Computed values

r2SCAN + transition-state theory gives a molecule of N2 occupying an interstice of the amorphous Ga2O3 network (averaged over void-adjacent sites) (remark: a learned potential made the glass; not checked against measurements; a lower hop is often missed; one hop doesn't show how mobile it is) a log10(Γ/s⁻¹) for N2 site-to-site hopping via the lowest barrier, q = 0, T = 100 °C of -26.6, a log10(Γ/s⁻¹) for N2 site-to-site hopping via the lowest barrier, q = 0, T = 250 °C of -15.5 and a log10(Γ/s⁻¹) for N2 site-to-site hopping via the lowest barrier, q = 0, T = 400 °C of -9.3. HISS predicts that a gallium vacancy next to calcium at the gallium position in wurtzite GaN (P63mc) (total magnetic moment 1 μB for q = -1 and 2 μB for q = -2, metastable configuration at q = -2) (remark: one charge is never the lowest (negative U); the pair isn't bound at some charges; such values missed their lab check) has a Franck-Condon photoionization energy for electron release from charge -2 of 1.59 eV and a vertical optical emission energy, defect to valence band, charge -2 before capture of 2.47 eV. r2SCAN+rVV10 predicts that the reaction N-SiH(NMe2)2* + NH3 + NH3 → N-SiH(NH2)(NMe2)* + HNMe2 + NH3 (co-reactant's ligand exchange; following N-H* + SiH(NMe2)3 → N-SiH(NMe2)2* + HNMe2; the grafted Si is bonded to one NH of the surface) on NH2/NH-terminated β-Si3N4(0001) (6.0 and 6.0 nm⁻², respectively) (cell area 1.50 nm²) (remark: not checked against measurements) has a coadsorption energy of the two molecules before reaction (negative when bound) of -0.72 eV, a reaction energy after byproduct desorption, relative to the separated reactants of 0.26 eV, a ΔE from infinitely separated reactants to infinitely separated products for the best of the sites tested of 0.08 eV, a ΔE (separated reactants → adsorbed products, before desorption) of -0.50 eV and a ΔE_des of both gas products of 0.76 eV. rev-vdW-DF2 gives an ordered monolayer of the alcohol C10H5F17O (R-OH → RO* + H*, R = 1H,1H,2H,2H-perfluorodecyl, H* on a surface anion) on clean wz-ZnO(10-10) surface (surface density 1.99 molecules per nm², 1 in each cell) (remark: not checked against measurements) an average reaction energy per adsorbate (uncoated surface and gas as reference, negative = favourable) of -2.05 eV and an areal reaction energy ΔE/A (uncoated surface and gas as reference, ΔE < 0 favorable) of -4.1 eV/nm². LAK on r2SCAN geometries predicts that an O atom (bonded to 2 In and 1 Zn; 3.88 Å from the defect) at interstitial H (charge -1; as a hydroxyl; nearest metals In at 2.4 Å, In at 2.6 Å, Zn at 2.7 Å, Zn at 2.7 Å and In at 2.8 Å) in non-crystalline In-Zn oxide of metal composition In:Zn = 2:1 (remark: such values missed their lab check; a learned potential made the glass; it may ionize in a larger cell; metals trap two of the electrons, and in HSE06 such forms are almost never as stable as charge +1; the sign means little, as η is near 1) has a NQCC C_Q for ¹⁷O of 3.81 MHz. RPBE//rev-vdW-DF2 predicts that the reaction Al(iPr-amd)I* → Al(iPr-amd)* + I* on Al/Cu-terminated θ-CuAl2(101) (iPr-amd: N,N'-diisopropylacetamidinate) (remark: the top lies below the separated reactants or products) has an activation energy from the adsorbed reactant of -0.33 eV. DFT-r2SCAN predicts that Rh in solid solution in Au (Fm-3m) (remark: this method missed its lab check on differences between solutes) has a Q_vac (equilibrium, from the most stable site) of 1.77 eV. r2SCAN on r2SCAN+rVV10 geometries gives an N atom (in a molecule with no bond to the surface; bonded to H and 2 C; accepting an H bond from O, donating an H bond to O) of intact adsorbed HNMe2 on Si(100)-(2×1), with one OH and one H on each dimer, and every OH on the same side of the row (coverage 0.85 per nm²) (remark: the surface is metastable, as it has a lower form) a N Bader charge (ground state) of -1.23 e, a Bader charge of N with the core hole (hole charge included) of -1.21 e and a Bader electrons gained by the adsorbate upon core-hole creation (overestimates the charge transfer) of 0.14. transition-state theory on PBEsol with r2SCAN+rVV10's prefactor predicts that a single Cl adatom on 1L-MoSe2 (remark: the same calculation in r2SCAN+rVV10 missed its lab check on barriers) has a Γ_hop per path in the easiest direction at 25 °C of 9.3e+09 s⁻¹ and a Γ_hop per path in the easiest direction at 100 °C of 2.3e+10 s⁻¹. r2SCAN on HSE06 geometries predicts that lanthanum at the zirconium position next to aluminum at the zirconium position in hafnium zirconium oxide HfZrO4 (Pc) (polar orthorhombic phase, Hf and Zr in alternate (001) planes, charge -1, spin 1/2, about C1 symmetry, nucleus: Zr with 7 O at 2.06 to 2.22 Å, 2.15 Å from the atom with the most spin) (remark: this charge is never the stable one) has a ⁹¹Zr quadrupole coupling constant CQ of -15.6 MHz and a Voronoi atomic spin population ρ of -0.008 electrons. r2SCAN molecular dynamics gives one impact of a neutral 25 eV Ar atom on AlN(0001), with NH2 on three in four of the top Al atoms and NH3 on the rest (incident along the normal, aimed at a point 0.1 Å from the highest Al atom, on a line that passes 0.75 Å from H 0.6 Å above the top and 0.90 Å from H 0.5 Å above the top, slab at 0 K, depths below the host's highest atom, negative above it) (remark: one trajectory, not a mean) an instantaneous penetration depth of the projectile at 96.9 fs of -0.24 Å, an instantaneous penetration depth of the projectile at 127.6 fs of -0.69 Å, an instantaneous penetration depth of the projectile at 150.6 fs of -1.31 Å, an instantaneous penetration depth of the projectile at 187.1 fs of -2.54 Å and an instantaneous penetration depth of the projectile at 203.1 fs of -3.15 Å. PBE0-D3(BJ)/SMD//B3LYP-D4 gives Ga–As bond oxidation in Ga(OH)2(H2O)-AsH2 (GaAs model cluster) by aqueous HO2⁻ (microsolvated by 3 additional H2O, c(etchant) = 1 mol/L, oxidation in multiple steps) (remark: this method missed its lab check; the change with temperature is unreliable; the metal has fewer neighbors than in many solids, so may react far more easily than its film; the metal may hold too few waters; ωB97M-V's barriers on metals are below measured ones) a log10 of the per-bond transition state theory rate in s⁻¹ at 80 °C in 1 M etchant of 0.4. ωB97M-V/C-PCM//B3LYP-D4 predicts that the aqueous reaction between Si(OH)3(OS(O)2(OH)) and H2O2 yielding H2SO4 plus Si(OH)3(OOH) (undissociated solutes at 1 mol L⁻¹ in pure water, no explicit solvent molecules) (remark: checked against only a few measurements) has a ΔG of reaction (25 °C) of 8.5 kJ mol⁻¹. ωB97M-V//r2SCAN+rVV10 gives the ligand transfer F* + B(NMe2)3 → NMe2* + BF(NMe2)2, which hands NMe2 to a top La atom (originally bonded to 9 F) on LaF3(0001) (1.33 nm² cell) (remark: not checked against measurements) a binding energy of the reactant on the surface before reaction (negative if bound) of -0.87 eV. ωB97X-D3(BJ) gives the post-reaction complex of the ligand exchange MoI4 + Zn(C2H5)2 → Mo(C2H5)I3 + Zn(C2H5)I in the gas phase (triplet spin state) a Mo-I internuclear distance for the bond broken in going from reactants to products of 2.80 Å, a Mayer bond order (MBO) of the Mo–I bond cleaved during the reaction of 0.70, a Zn-C internuclear distance for the bond broken in going from reactants to products of 4.81 Å, a Mayer bond order (MBO) of the Zn–C bond cleaved during the reaction of 0.00, a r(Mo–C) for the bond made in the reaction of 2.08 Å and a Mo–C Mayer BO (bond made in the reaction) of 1.05. BEEF-vdW on rev-vdW-DF2 geometries predicts that an ordered monolayer of the thiol C12H26S (R-SH → RS* + ½ H2, R = dodecyl) on clean Ni(111) (surface density 3.85 molecules per nm², 1 in each cell) (remark: not checked against measurements) has an average reaction energy per adsorbate (uncoated surface and gas as reference, negative = favourable) of -1.94 eV and a substrate work function before coating of 5.28 eV. r2SCAN+rVV10 gives the band of the O-C stretch of CH bonded to two C and O (mixed with the C-C stretch of CH3 bonded to C; rock of CH3 bonded to C; one mode per cell) at the reacting site after the step AlMe2(OiPr) → AlMe(OiPr)* + Me* on clean Ru(0001) (1.0 nm² surface cell) (remark: not checked against measurements; the product may have lower forms) an infrared intensity per cell for polarization perpendicular to the surface of 19 km/mol. r2SCAN+rVV10 gives a surface O atom (bonded to 5 La; 3.3 Å below the adsorbate-free surface's top heavy atom) beside the adsorbed product of the step O-Zr(NEtMe)3* + H2O → O-Zr(NEtMe)2(OH)* + HNEtMe (earlier: Zr(NEtMe)4 binds at O-H and loses NEtMe as HNEtMe) on hydroxylated (0001) surface of hexagonal La2O3 with 10.0 OH groups per nm² (adsorption density 0.83 nm⁻²) (remark: one of several forms of this termination; the surface is metastable, as it has a lower form; the product may have lower forms) a shortest O–La bond length of 2.42 Å and a longest O–La bond length of 2.93 Å. DFT-HSE06 predicts that lead at the silicon position in quartz (SiO2) (P3221) (charge -1, spin 1/2, about C1 symmetry, nucleus: O with 2 Si at 1.59 to 1.60 Å, 4.52 Å from the atom with the most spin) has an atomic p spin population ρp (PAW sphere) of 0.007 electrons. r2SCAN ΔSCF predicts that an O atom (of a hydroxyl; neighbours Ga at 1.85 Å (which has 4 O), In at 2.25 Å (4 O); H at 0.973 Å; 0.97 Å from the defect) at interstitial H (charge -1; as a hydroxyl; nearest metals Ga at 2.5 Å, Ga at 2.6 Å, In at 2.7 Å, In at 3.2 Å and Ga at 3.2 Å) in non-crystalline In-Ga oxide of metal composition In:Ga = 1:2 (remark: a learned potential made the glass; metals trap two of the electrons, and in HSE06 such forms are almost never as stable as charge +1; without the cell's charged background, about 0.2 eV higher per unit of positive charge) has a XPS chemical shift ΔEb of the O 1s level relative to its mean in the defect-free film of 0.94 eV. RPBE//rev-vdW-DF2 predicts that the reaction WOF4* → WF4* + O* on Si-terminated tetragonal WSi2(112) precovered with 14.5 Si per nm² (1.24 nm² cell) (remark: the search may have missed a lower arrangement of the layer; only an estimate, as no saddle converged; the clean surface's value is doubtful) has a change in transition-state energy from the clean surface, with both energies relative to the gas of -0.97 eV. DFT-r2SCAN gives the (110) surface of CuPd (Pm-3m) (16.9 Å slab, relaxed in the 1×1 cell, cut between atomic planes 2.11 Å apart, with Cu and Pd outermost on both sides, for the Cu atom 2.08 Å below the outermost atom) a z − z_bulk (z along the outward surface normal) of 0.01 Å, an in-plane displacement from the bulk position of 0.00 Å, a q_Bader of 0.28 e and a shortest Cu-Pd interatomic distance of 2.561 Å. DD-PBE0 on HSE06 geometries predicts that iridium at the silicon position in 4H-SiC (4H polytype, charge -2, spin 3/2, on the hexagonal site of Si, about C3v symmetry, nucleus: Ir with 4 C at 2.06 to 2.08 Å, part of the defect and with the most spin) (remark: transition-metal guests' couplings missed their lab check; the orbital term is left out, and may be large; the isotropic part lacks core polarization) has an anisotropic ¹⁹³Ir hyperfine constant b (A∥ = a + 2b) of -0.71 MHz. BEEF-vdW on rescaled rev-vdW-DF2 geometries predicts that the Sc_Ni substitutional defect 3.8 Å beneath the Ni-terminated (100) surface of δ-Ni2Si (lattice parameters b < a < c) (remark: the same calculation in rev-vdW-DF2 missed its lab check on pure metals; the clean slab may be magnetic; a whole plane shifted sideways, so it may depend on the slab's size) has a Sc-for-Ni substitutional energy E_subst (reference states: pure solid Sc, pure ferromagnetic solid Ni) of 0.74 eV.